r²SCAN gives CaCoCu₂ (R3m) (remark: without LO-TO splitting) a highest Γ-point phonon frequency of 257 1/cm. PET-OMAD-S (machine-learned potential) predicts that Li₂SiSSe₂ (Cmc2₁) has a volume per atom of 21.4 Å3/atom. PBEsol+D3 predicts that Ga2SiTe (I-42d) has a directionally averaged hole effective mass (harmonic mean) of 0.139 m_0, a Hill-averaged shear modulus GH of 32.27 GPa, a VRH-averaged elastic modulus E of 82.18 GPa, a C11 of 88.94 GPa and a C12 of 46.60 GPa. rVV10 predicts that HfTe₂ (hafnium(IV) telluride) (P6₃mc) (at p = 6 GPa) (remark: without LO-TO splitting) has a highest Γ-point phonon frequency of 196 1/cm. GGA-PBEsol predicts that BaCdBiH (P3m1) has a C13 of 20.82 GPa, a C33 of 41.08 GPa, a C44 of 27.65 GPa, a polycrystalline Poisson's ratio ν (Hill average) of 0.235, a longitudinal wave speed cL in a polycrystal of 3.060 km s⁻¹ and a transverse elastic wave velocity in the polycrystal of 1.800 km s⁻¹. PET-OMat-S (machine-learned potential) gives Mo₂RhNi (Pmmm) (remark: without LO-TO splitting) a highest Γ-point phonon frequency of 238 1/cm. GAM predicts that Mo₂SnPbO₈ (P2₁) has a directionally averaged hole effective mass (harmonic mean) of 2.602 m_0 and a mixing energy relative to MoSnO₄ and MoPbO₄ in the P213 structure of -1.161 meV atom⁻¹. MACE-MPA-0 (machine-learned potential) predicts that CaAu2Se2 (P-3m1) (on the lattice of CaAg2Se2) (remark: without LO-TO splitting) has a highest Γ-point phonon frequency of 150 1/cm.